Formula  System  Method  Remark  Result
bare Cu(100) substrate  ordered monolayer of the amine C8H19N (R-NH2 → RNH2*, R = octyl), areal density 3.94 nm⁻², 1-molecule supercell  BEEF-vdW on rev-vdW-DF2 geometries  this kind of calculation missed its lab check; such changes were mostly too negative  work function shift ΔΦ on coating -2.33 eV
uncoated TiN(100) substrate  ordered monolayer of the thiol C10H5F17S (R-SH → RS* + ½ H2, R = 1H,1H,2H,2H-perfluorodecyl), areal density 3.74 nm⁻², 2-molecule supercell  BEEF-vdW on rev-vdW-DF2 geometries  this kind of calculation missed its lab check; such changes were mostly too negative  work function shift ΔΦ on coating 2.65 eV
bare (1̄11) surface of the monoclinic polymorph of ZrO₂  ordered monolayer of the phosphonic acid C6H7O3P (R-PO(OH)2 → RPO3H* + H*, R = phenyl, H* on a surface anion), areal density 2.25 nm⁻², 1-molecule supercell  optB88-vdW on rev-vdW-DF2 geometries  this kind of calculation missed its lab check; such changes were mostly too negative; protons moved, so the layer isn't quite the equation's product  work function shift relative to the uncoated surface, from the vacuum potential step in the absence of band bending -1.22 eV
bare anatase TiO2(101)  ordered monolayer of the amine C6H7N (R-NH2 → RNH2*, R = phenyl), 2.58 molecules per nm², 1 per cell  r²SCAN+rVV10 on rev-vdW-DF2 geometries  this kind of calculation missed its lab check; such changes were mostly too negative  work function shift relative to the uncoated surface, from the vacuum potential step in the absence of band bending -1.50 eV